First-principles data

r2SCAN shifted to the HSE06 gap run on KF3 (space group P2_12_12_1) finished: index of refraction along a at a wavelength of 589 nm = 2.06, refractive index nb at 589 nm = 1.98, refractive index along the c axis at 589 nm = 1.40
r2SCAN+rVV10 shifted to the HSE06 gap run on Fr3LaBi2O6 (space group P-3m1) finished: refractive index perpendicular to the c axis at 589 nm = 2.07, refractive index along the c axis at 589 nm = 2.01
r2SCAN shifted to the HSE06 gap run on Hg7P6Br4 (space group P2_1/c) finished: refractive index at 7° from [001] at a wavelength of 589 nm = 3.07, refractive index at 589 nm nearly normal to the bc plane = 3.09, refractive index nb at 589 nm = 3.10
r2SCAN+U+rVV10 shifted to the HSE06 gap run on Rb2CrCl4F2 (space group Fmmm) finished: index of refraction along a at a wavelength of 589 nm = 1.74, refractive index nb at 589 nm = 1.96, refractive index along the c axis at 589 nm = 1.81
r2SCAN shifted to the HSE06 gap run on ZnPdPt2O6 (space group Cmmm) finished: index of refraction along a at a wavelength of 589 nm = 2.91, refractive index nb at 589 nm = 2.97, refractive index along the c axis at 589 nm = 3.17
r2SCAN+rVV10 shifted to the HSE06 gap run on Tl2DyBiS4 (space group P2/m) finished: n (λ = 589 nm, E at 14° to a) = 3.48, refractive index nb at 589 nm = 3.58, refractive index at 31° from [001] at a wavelength of 589 nm = 3.71
r2SCAN shifted to the HSE06 gap run on RbTlF2 (space group Pmc2_1) finished: index of refraction along a at a wavelength of 589 nm = 1.81, refractive index nb at 589 nm = 1.81, refractive index along the c axis at 589 nm = 1.77
r2SCAN+rVV10 shifted to the HSE06 gap run on LiSc2Br6 (space group C2/c) finished: n (λ = 589 nm, E at 31° to a) = 1.67, refractive index at 42° from [001] at a wavelength of 589 nm = 1.93, refractive index nb at 589 nm = 4.03
r2SCAN+rVV10 shifted to the HSE06 gap run on At2Cl (space group C2) finished: refractive index at 589 nm nearly normal to the bc plane = 2.41, refractive index nb at 589 nm = 3.45, refractive index at 4° from [001] at a wavelength of 589 nm = 4.07
r2SCAN shifted to the HSE06 gap run on Be2AmSi2O7 (space group Pmn2_1) finished: index of refraction along a at a wavelength of 589 nm = 1.78, refractive index nb at 589 nm = 1.80, refractive index along the c axis at 589 nm = 1.80
r2SCAN+rVV10 shifted to the HSE06 gap run on C2H9AgN2O2 (space group P2_1/c) finished: refractive index nb at 589 nm = 1.63, n (λ = 589 nm, E at 34° to a) = 1.68, refractive index at 17° from [001] at a wavelength of 589 nm = 1.80
r2SCAN shifted to the HSE06 gap run on GaMoO4F (space group P4/nmm) finished: refractive index perpendicular to the c axis at 589 nm = 2.02, refractive index along the c axis at 589 nm = 1.91
r2SCAN shifted to the HSE06 gap with spin–orbit coupling run on AgMgIrF6 (space group P-31c) finished: refractive index perpendicular to the c axis at 589 nm = 1.62, refractive index along the c axis at 589 nm = 1.60
r2SCAN+rVV10 shifted to the HSE06 gap run on In2NpBr8 (space group C2/m) finished: refractive index nb at 589 nm = 1.91, refractive index at 25° from [001] at a wavelength of 589 nm = 2.03, n (λ = 589 nm, E at 55° to a) = 2.18
r2SCAN shifted to the HSE06 gap run on Na4FeH6 (space group P4/mnc) finished: refractive index perpendicular to the c axis at 589 nm = 1.76, refractive index along the c axis at 589 nm = 1.74
r2SCAN+rVV10 shifted to the HSE06 gap run on Ba2Se3 (space group I41md) finished: refractive index perpendicular to the c axis at 589 nm = 2.57, refractive index along the c axis at 589 nm = 2.42